Computed values

Formula & Symmetry & Case & Functional & Remark & Result \\
\hline
triclinic Bi2AlSe2BrCl4 & #2 & - & HSE06, with r2SCAN's spin-orbit correction & - & computed band gap in the photodiode 1.15 eV \\
SrMg14ZnO16 & I4/mmm & - & DFT-HSE06 & - & formation energy -2.6 eV/atom \\
TaCu$_2$TlS$_4$ & Ama2 & - & DFT-r2SCAN & - & density 5.65 g/cm³; energy above competing phases 0 meV/atom; cohesive energy 4.47 eV/atom \\
Al$_8$MgCa$_3$ & R3m & - & r2SCAN with the coupling to phonons & - & Sommerfeld coefficient γ in r2SCAN, with any correction for spin-orbit coupling 16.59 mJ/(mol K²) \\
CrAsS$_3$ & P-1 & - & Boltzmann equation in r2SCAN+rVV10 & - & share of the lattice thermal conductivity that is tunnelling between modes at 300 K by the Boltzmann equation in r2SCAN 4.06 %; mean width of the phonons, as a share of their frequency, in r2SCAN with dispersion forces at 300 K 1.0 % \\
vacancy-ordered double perovskite TiCs$_2$Cl$_6$ & - & - & r2SCAN+rVV10 & - & shear modulus 8 GPa; Young's modulus 21 GPa \\
InScSe$_2$ & R-3m & - & DFT-r2SCAN & - & static dielectric constant 47 \\
SrCa(O2)2 & C2 & - & DFT-r2SCAN & - & lattice thermal conductivity along a at 300 K by the Boltzmann equation in r2SCAN 5.84 W/(m K); lattice thermal conductivity along b at 300 K by the Boltzmann equation in r2SCAN 5.52 W/(m K); lattice thermal conductivity along c at 300 K by the Boltzmann equation in r2SCAN 4.95 W/(m K); free path beyond which half of the heat is carried at 300 K by the Boltzmann equation in r2SCAN 20.4 nm; mean lattice thermal conductivity with one isotope of each element at 300 K by the Boltzmann equation in r2SCAN 5.52 W/(m K); share of the heat-carrying phonons' scattering that is by four-phonon collisions at 300 K by the Boltzmann equation in r2SCAN 12.3 % \\
GaHf$_4$C$_3$ & P6$_3$/mmc & - & Meep, on r2SCAN & - & wire-grid extinction ratio at 365 nm 25.5 dB; wire-grid transmittance at 365 nm 65 % \\
1:2 ordered perovskite Ta$_2$MgBa$_3$O$_9$ & - & start: r²SCAN & GW (G0W0 from r2SCAN) & - & computed band gap 5.4 eV \\
MoSn$_2$O$_6$(001) surface & P2$_1$/c & - & DFT-r2SCAN & - & ionization potential 4.0 eV \\
CrHfB$_4$ & Cmmm & - & DFT-r2SCAN & - & bulk modulus 257 GPa \\
Ga$_7$Te$_{10}$ & R32 & - & r2SCAN+rVV10 & - & density 5.48 g/cm³; energy above competing phases -2 meV/atom; cohesive energy 3.11 eV/atom \\
Mg2Sn2As3P & C2 & - & Boltzmann equation in r2SCAN & - & share of the lattice thermal conductivity that is tunnelling between modes in r2SCAN at 300 K 0.48 %; ratio of the best direction's lattice thermal conductivity to the worst's at 300 K by the Boltzmann equation in r2SCAN 1.19; lattice thermal conductivity in its worst direction at 300 K by the Boltzmann equation in r2SCAN 11.93 W/(m K); mean width of the phonons, as a share of their frequency, in r2SCAN at 300 K 0.8 %; mean lattice thermal conductivity at 300 K by the Boltzmann equation in r2SCAN 12.78 W/(m K) \\
monoclinic CoAs$_2$(100) surface & - & spin polarisation off & DFT-r2SCAN & - & surface energy 1.1 J/m2 \\
AgYbGe & P-62m & - & DFT-r2SCAN & the magnetic order is undecided & magnetic moment 0.1 μB/atom \\
Zn$_2$PrP$_2$(0001) surface & P-3m1 & - & DFT-r2SCAN & - & surface energy 0.6 J/m2 \\
VNbO$_4$ & C2/m & - & r2SCAN+U & - & volume 13 Å³/atom \\
Bi$_2$Sr$_4$O & I4mm & temperature: 300 & Boltzmann equation in the hybrid HSE06 & - & mean width of the phonons, as a share of their frequency, at 300 K by the Boltzmann equation in HSE06 8.16 % \\
YTa3O9 & P21/m & - & DD-r2SCANH with spin-orbit coupling & - & excess of the least direct gap over the band gap by DD-r2SCANH 0.17 eV \\
Al$_3$GaO$_6$ & P-1 & - & the Bethe-Salpeter equation (on r2SCAN's bands) & - & binding energy of the lowest singlet exciton by the Bethe-Salpeter equation 0.539 eV; best-polarised oscillator strength of the first bright exciton 3.26 per nm³; total oscillator strength of the first bright exciton 1.09 per nm³; separation of the lowest singlet from the first that isn't dark 0.000 meV; height of the first bright exciton above the lowest singlet 0.000 meV \\
LiSb2Te4 & R-3m & - & isotropic Eliashberg theory in PBEsol, with spin-orbit coupling & - & superconducting temperature by isotropic Eliashberg theory, with spin-orbit coupling 0.4 K \\
MgCu$_2$SiTe$_4$ & I-42m & temperature: 300 & DFT-HSE06 & - & lattice thermal conductivity along c at 300 K by the Boltzmann equation in HSE06 4.82 W/(m K) \\
In$_4$PtSr & Cmcm & - & DFT-r2SCAN & - & shear modulus 30 GPa; Young's modulus 78 GPa \\